Calculated properties

According to optB86b-vdW, TaNbV3 in Cm (at 9 GPa) has an electronic DOS in a window of about ±0.2 eV centered on the Fermi energy of 1.475 states/eV per atom.
According to r²SCAN+rVV10, Sn5PbO8 (tin lead oxide) in #2 has an average electron effective mass of 1.09 mₑ.
According to DFT (r2SCAN), LiScC in F-43m has an average electron effective mass of 0.83 mₑ.
At the SevenNet-l3i5 (machine-learned potential) level, the Mg-Mo-Au compound MgMo2Au3 in #123 shows a Hill-averaged shear modulus GH of 32.52 GPa, an isotropic Young's modulus in the Voigt–Reuss–Hill (VRH) scheme of 90.89 GPa, an elastic constant C11 of 184.5 GPa, an elastic constant C12 of 108.4 GPa, an elastic constant C13 of 141.8 GPa and an elastic constant C33 of 197.4 GPa.